DFT results

crystal, symmetry, system, theory, remark, result, experimental value
AlTa2, P-62m, -, DFT-HSE06, -, E_f -0.09 eV atom⁻¹, "AlTa2 (P42/mnm): formation enthalpy = -34.2 kJ/mol (298 K, Knudsen effusion mass spectrometry)"
TiCrRu5Ir, Amm2, at 8 GPa, WC, -, calculated band gap 0.00 eV, -
SnCdAsSb, R3m, under uniaxial strain of +3% in the [0001] direction, DFT-PBEsol, -, D(E) averaged from about 0.2 eV below to about 0.2 eV above E_F 0.099 states/eV per atom; strain energy E_s 5.416 meV/atom; uniaxial stress (tension positive) 1.843 GPa, -
Fe3Ni2, Immm, -, PBEsol+SOC, -, D(E) averaged from about 0.2 eV below to about 0.2 eV above E_F 0.887 states/eV per atom; maximum atom-resolved spin moment 2.507 Bohr magnetons; largest magnitude of the atomic orbital moment μ_L 0.050 Bohr magnetons, "Fe0.6Ni0.4 (alloy, Fm-3m): ordered moment = 2.44 μB (polycrystal, for Fe, 298 K, disordered, neutron scattering)"
Cu2SiS2Te, Imm2, at 4 GPa, DFT-r2SCAN, -, maximum distance from S to its first-shell neighbors 2.266 angstrom; relative volume variation -4.632 %, -
GaBa2O3Cl, P4/nmm, fixed Ba2InO3Cl cell, DFT-r2SCAN, -, nearest-neighbor distance averaged over all atoms 2.372 angstrom; average Ga-site bond length (5 nearest neighbors) 2.086 angstrom, -
Mo2TiS3Se3, R3, -, r2SCAN+rVV10, -, average volume per atom 19.4 Å^3/atom, -
Al3GaPAs3, Amm2, (001) in-plane biaxial strain of +3%, PET-OMat-S (machine-learned potential), -, lattice thermal conductivity (κ_xx + κ_yy + κ_zz)/3 at room temperature 32.52 W m-1 K-1; average lattice thermal conductivity of the isotopically pure crystal at room temperature 32.93 W m-1 K-1, -
TlNa2PS4, I-42m, -, DFT-r2SCAN, doubtful, directionally averaged hole effective mass (harmonic mean) 0.777 m0, -
Zn3MgS2Te2, C2, under uniaxial strain of -0.8% in the [100] direction, DFT-r2SCAN, -, lowest q = 0 optical phonon frequency ν_opt (minus sign if imaginary) 69.40 cm^-1, -
Ga4InP4Sb, R3m, -, DFT-r2SCAN, without LO-TO splitting, ω_max(Γ) 377 cm^-1, -
PdMn2Sc3, P4/mmm, -, DFT-r2SCAN, without LO-TO splitting, ω_max(Γ) 232 cm^-1, -